First-principles data

Hf5SnSb2 (space group I4/mcm) was studied in DFT-HSE06 (remark: doubtful: it includes the strain energy of another functional's geometry), where its enthalpy of formation equals -0.54 eV atom⁻¹.

The point defect N_Ga[0] (site 1 of 6) in Ga6N5Sb (space group Pm) (24-atom cell, from the pure elements) was studied in DFT-HSE06 (remark: doubtful: it includes the strain energy of another functional's geometry), where its formation energy equals 2.13 eV.

Within PBEsol+DMFT, AgNi2Cu2 (space group Fmm2) is found to have a max. long-lived d moment (PM state) of 0.340 Bohr magnetons, a maximum instantaneous local moment of a d shell of 1.017 Bohr magnetons and a ratio of the quasiparticle effective mass to the band mass of 2.161.

Within DFT-HSE06, Ba2CN2BrCl (space group P1) is found to have a V/N of 26.0 Å^3/atom.

The point defect V_O[0] in Cd2OTe (space group I-42d) (32-atom cell, from the pure elements) was studied in DFT-r2SCAN, where its formation energy equals 3.07 eV.

The (001) surface plane of La2HfZrPt2 (space group Ibam) (9.3 Å film) was studied in v2-sregTM, where its density of states within about 0.2 eV of the Fermi energy equals 1.119 states/eV per atom.

AuAg4Sn (space group Amm2) was studied in AM05, where its density of states within about 0.2 eV of the Fermi energy equals 0.250 states/eV per atom.

Within PET-OMat-S (machine-learned potential), Ca4Au6In2AlGa7 (space group I-42m) is found to have a V/N of 21.4 Å^3/atom.

A 2D sheet of Fe2Ga2S5 (space group P-3m1) (1 layer) was studied in DFT-r2SCAN (remark: not the ground state), where its CBM depth below vacuum equals 3.93 eV.

Within BLYP, Sr8Sb5S (space group I-4) is found to have a density of states within about 0.4 eV of the Fermi energy of 0.545 states/eV per atom.

The point defect V_La[0] in LaBiO2Te (space group I4mm) (25-atom cell) was studied in DFT-PBEsol (remark: doubtful), where its total spin magnetic moment of the cell equals 0.120 Bohr magnetons.

The point defect Ni_Co in CoPt4 (space group I4/mmm) (1 in 5) was studied in DFT-r2SCAN, where its density of states within about 0.4 eV of the Fermi energy equals 1.078 states/eV per atom, its spin polarisation near the Fermi level equals -23.75 %, its total spin magnetic moment of the cell equals 15.13 Bohr magnetons and its maximum site-projected spin moment equals 2.241 Bohr magnetons.